DFT results

- cubic Al₃Sc [Pm-3m, #221], Ag diffusing by the vacancy mechanism, on Al's site, paired with a vacancy of Al, rich limits set by the pure elements or spontaneous vacancies, ignoring other compounds: RPBE on r2SCAN geometries (remark: the same calculation in r2SCAN missed its lab check; diffusion in real samples may be far faster) diffusion activation energy at the equilibrium vacancy concentration under Al-rich conditions 2.36 eV, diffusion activation energy at the equilibrium vacancy concentration under Sc-rich conditions 1.78 eV